DFT results

Within r²SCAN+D3(BJ), Ba₆MgPbO₂ in Fm3̄m, No. 225 is found to have a density of states within about 0.4 eV of the Fermi level of 0.662 states/eV per atom.

As substituting for In in thortveitite-type In2Ge2O7 in C2/m (1 in 6) was studied in GW (G0W0 from HSE06), where its calculated widest gap near the Fermi level equals 4.195 eV and its calculated gap between filled and empty levels equals 4.195 eV. Experimentally, undoped In2Ge2O7 (C2/m) has a band gap of 4.43 eV.